interstitial F at the Σ3 (112)[1-10] symmetric tilt grain boundary in L12 Al3Sc (solute coverage 1.22 atoms/nm²) was studied in r2SCAN, where its shortest F–Al interatomic distance equals 1.88 Å, its shortest F–Sc interatomic distance equals 2.20 Å, its Bader partial charge on the F solute equals -1.05 e and its increase in normal expansion over the pure, solute-free grain boundary equals 0.13 Å.
Within transition-state theory on HSE06-D3(BJ)//r²SCAN+rVV10 with a ωB97M-V cluster correction, the reaction Ge-H* + WF6 → Ge-WF5* + HF (ligand exchange on a hydrogen-ended surface) on Ge(111):H with one H bonded to each outermost Ge (A = 1.25 nm² per surface cell) (remark: not checked against measurements) is found to have a log10 of the reaction rate per free site in s⁻¹ from the gas at 1 Torr and 100 °C of -19.7, a log10 of the reaction rate per free site in s⁻¹ from the gas at 1 Torr and 200 °C of -15.2, a log10 of the reaction rate per free site in s⁻¹ from the gas at 1 Torr and 300 °C of -12.2 and a log10 of the reaction rate per free site in s⁻¹ from the gas at 1 Torr and 400 °C of -10.1.
a gallium dangling bond back-bonded to three nitrogen atoms near the interface of SiO2 on polar Al0.25Ga0.75N faces (0.6 Å into the Al0.25Ga0.75N from interface 1, the metal face, (0001), of Al0.25Ga0.75N against SiO2, total charge 0, reaction: among the atoms of Ga-H + HF, a step that breaks Ga-H and O-H and forms Al-F, Ga-O, Ga-O and H-H) was studied in r²SCAN + harmonic transition-state theory (remark: one path at one site in one model; a more direct path may be much lower; may include a change elsewhere in the stack; more than one step, with one saddle converged; only H's modes are counted, with one too many at the saddle; no tunnelling; not checked against measurements), where its hydrogen/deuterium rate ratio of the forward reaction at 125 °C equals 2.4, its hydrogen/deuterium rate ratio of the forward reaction at 400 °C equals 1.6, its H/D KIE for the reverse step at 125 °C equals 1.7 and its H/D KIE for the reverse step at 400 °C equals 1.5.
the reaction tmeda* → CH3N(CH3)CH2CHN(CH3)CH3* + H* on Al-terminated NiAl(100) (tmeda: tetramethylethylenediamine) was studied in harmonic transition-state theory on rev-vdW-DF2 (remark: this method missed its lab check on barriers), where its log10 of the forward rate constant in s⁻¹ at 200 °C equals 1.5, its log10 of the forward rate constant in s⁻¹ at 300 °C equals 3.5, its log10 of the forward rate constant in s⁻¹ at 400 °C equals 4.9, its log10 of the reverse rate coefficient in s⁻¹ per surface site at 300 °C, for unit coverages of the reacting species equals -3.4 and its log10 of the reactive sticking coefficient at 300 °C equals -1.4.
Within HSE06, Pd in an interstitial position (Pd_i) in hexagonal indium mononitride (remark: an unsure finite-size correction; a lower state may be missing; a charge may not be stable; this method missed its lab check on levels) is found to have an E_ZPL (electron capture, initial charge +2) of 0.43 eV, a lattice relaxation energy for electron capture by the +2 charge state of 0.48 eV, a ⟨ħω⟩ (e⁻ capture, initial q = +2) of 47 meV and a classical activation energy for non-radiative electron capture by a centre of charge +2 of 0.00 eV.
niobium trialuminide (NbAl3) (I4/mmm) (TiAl3-type (D022) structure, pulled in tension along [001] under a constant hydrostatic pressure of 4 GPa, other stresses allowed to relax, with stress and strain zeroed at the pressurized state) was studied in r2SCAN, where its transverse strain perpendicular to the loading direction and to [100] at 1% tensile strain equals -0.1 %, its transverse strain perpendicular to the loading direction and to [100] at 2.5% tensile strain equals -0.3 %, its transverse strain perpendicular to the loading direction and to [100] at 5% tensile strain equals -0.6 %, its transverse strain perpendicular to the loading direction and to [100] at 7.5% tensile strain equals -0.8 %, its transverse strain perpendicular to the loading direction and to [100] at 10% tensile strain equals -1.0 % and its transverse strain perpendicular to the loading direction and to [100] at 12.5% tensile strain equals -1.2 %.
Within r2SCAN, an O atom (neighbours Ga at 1.81 Å (which has 4 O), Ga at 1.90 Å (3 O), Zn at 1.90 Å (4 O); 2.82 Å from the defect) at an O vacancy holding one H (charge -1; as H on metal; the missing O was bonded to 2 Ga and 1 Zn; nearest metals Ga at 1.6 Å, Zn at 1.8 Å, Ga at 3.1 Å, Zn at 3.4 Å and Ga at 3.5 Å) in amorphous oxide of Ga and Zn in the atomic ratio 2:1 (remark: such values missed their lab check; a learned potential made the glass; metals trap two of the electrons) is found to have a ¹⁷O quadrupolar coupling constant C_Q of 5.40 MHz and an EFG asymmetry parameter η of 0.09.
Within rev-vdW-DF2//r²SCAN+rVV10, NH2 adsorbate on fluorinated MgO(111), σ(bridging F) = 13.1 nm⁻² (molecularly adsorbed at 1.09 per nm²) (remark: not checked against measurements) is found to have an adsorbate binding energy E_b (more negative = stronger binding) of -0.10 eV.